Computed values

AlAg₇ (space group No. 225), silicon replacing aluminum (SiAl), 1/4 substitution by AM05 → electronic density of states near the Fermi level (within about 0.4 eV) 0.249 states/eV per atom
Zr3CoSi2 (space group Pnma), (001) surface, 10.3 Å film by DFT (PBEsol) → work function Φ 4.07 eV
ordered HgSe₀.₅Te₀.₅(110) surface (space group No. 122), 9.0 Å thick film by r2SCAN meta-GGA → electron affinity χ 4.42 eV
Co2PtNi3Al6 (space group P2/m), (100) surface, 6.1 Å film by AM05 → largest atomic spin magnetic moment 0.001 μ_B